Simulation summary

At the r2SCAN level, HfNiIrAl(100) (#216) (HfAl-terminated, with NiIr beneath) shows a WF of 3.8 eV.

According to r2SCAN, Na₂SrMg(PO₄)₂(102) (#15) (terminated by Na (out of Na₂SrMgO₂), with O, O, O, P, NaSrMgO₂ (out of Na₂SrMgO₂) and P beneath) has a γ_surf of 0.8 J m⁻².